- MoSTe, 2D form: GGA-PBE (remark: doubtful) VBM depth below vacuum 5.8 eV
- HfSSe, 2D form: HSE06@PBE VBM depth below vacuum 6.3 eV
- S₄SnZr, 2D form: DFT-LDA VBM depth below vacuum 6.8 eV
- SbNbC2, sheet, -2.4% uniaxial strain in its plane, at right angles to a shortest lattice vector: GGA-PBE (remark: doubtful) VBM depth below vacuum 5.9 eV
- Hf4P2Se3OCl2, sheet: GGA-PBEsol (remark: doubtful) VBM depth below vacuum 5.3 eV
- OPb, 2D form, +2.4% uniaxial strain in its plane, at right angles to a shortest lattice vector: HSE03 VBM depth below vacuum 5.3 eV
- SSeW, 2D form: HSEsol (remark: doubtful) VBM depth below vacuum 6.3 eV
- MoO₃, 2D form, +3% biaxial strain in its plane: rSCAN VBM depth below vacuum 9.1 eV
- Bi₂S₃, 2D form, +6% uniaxial strain along a shortest lattice vector, other dimensions held: GGA-PBE VBM depth below vacuum 6.5 eV
- ScSbSeTe2, sheet, +1.2% biaxial strain in its plane: GGA-PBEsol (remark: doubtful) VBM depth below vacuum 5.8 eV
- ordered MoSe₀.₅Te₁.₅, 2D form: r²SCAN (remark: doubtful) VBM depth below vacuum 5.3 eV
- MoS₂Se₆W₃, 2D form, +1.5% biaxial strain in its plane: HSE06@PBE (remark: doubtful) VBM depth below vacuum 5.3 eV
- PtSe₂, 2D form, -1.2% uniaxial strain in its plane, at right angles to a shortest lattice vector: HSE VBM depth below vacuum 6.1 eV
- NbSeI2, sheet, -2.4% biaxial strain in its plane: GGA-PBE VBM depth below vacuum 5.1 eV
- Al₂GaIn₃O₆, 2D form: GGA-PBEsol (remark: doubtful) VBM depth below vacuum 5.2 eV
- As₂SeTe₂, 2D form, on the lattice of Sb2SeTe2: GGA-PBEsol VBM depth below vacuum 5.3 eV
- S₄SnTi, 2D form, on the lattice of ZrSnS4: PW91 VBM depth below vacuum 6.7 eV
- ordered W₀.₅Mo₀.₅Se₂, 2D form: HSE VBM depth below vacuum 5.6 eV
- ordered W₀.₅Mo₀.₅O₃, 2D form: WC (remark: doubtful) VBM depth below vacuum 8.8 eV
- Hg₆O₇Si₂, 2D form: DFT-LDA VBM depth below vacuum 5.0 eV
- SSn, 2D form: HSE VBM depth below vacuum 4.8 eV
- GeS₆TaV, 2D form, +6% uniaxial strain in its plane, at right angles to a shortest lattice vector, other dimensions held: GGA-PBE VBM depth below vacuum 5.8 eV
- GeSb₂SeTe₃, 2D form: PBE0@PBE (remark: doubtful: the step to a band edge, which was taken from another method's bands, may not hold here) VBM depth below vacuum 6.3 eV
- GaIn₂S₉Sb₃, 2D form: GGA-PBE (remark: doubtful) VBM depth below vacuum 5.6 eV